First-principles data

Within r2SCAN+rVV10, SiMe2(NMe2)2 adsorbed on bare β-Si3N4(0001) (molecular adsorbate, areal density 0.67 nm⁻²) (remark: the surface is metastable, as it has a lower form; at best metastable, as a reacted form is lower in r2SCAN+rVV10) is found to have a shortest bond from adsorbate Si to surface N of 2.16 Å, a shortest bond from adsorbate N to surface Si of 1.88 Å, a largest change in Si-N bond length on adsorption of 0.224 Å, a largest change in C-N bond length on adsorption of 0.058 Å and a largest change in Si-C bond length on adsorption of 0.022 Å.